First-principles data

| Compound | Symmetry | Method | Result |
|---|---|---|---|
| triclinic C₂₂H₃₆N₄O₁₂ | #2 | r2SCAN+rVV10 | d_NN(H–O) 1.03 Å; d_NN(H–N) 1.05 Å; d_NN(C–H) 1.08 Å; d_NN(C–O) 1.22 Å |
| tetragonal barium strontium fluoride Ba₄SrF₁₀ | #87 | DFT-r2SCAN | d_NN(Sr–F) 2.55 Å; d_NN(Ba–F) 2.66 Å |